Calculated properties

At the PET-MAD-S 1.6 (machine-learned potential) level, Ga6SbPSe4 (C2/m) shows an average volume per atom of 20.2 Å³/atom.
At the r2SCAN level, BaRu2P2 (I4/mmm) shows a density of states N(E) averaged over approximately EF ± 0.2 eV of 0.323 states/eV per atom.
At the PBEsol level, a sheet of WMoS2Se2 (+3.2% biaxial strain in its plane) (remark: doubtful) shows an E_vac − E_CBM of 4.25 eV.
According to PBE+D3(BJ), InBNP (P-6m2) has a minimum optical phonon frequency ω_min at the Γ point (imaginary modes negative) of -138.4 cm⁻¹.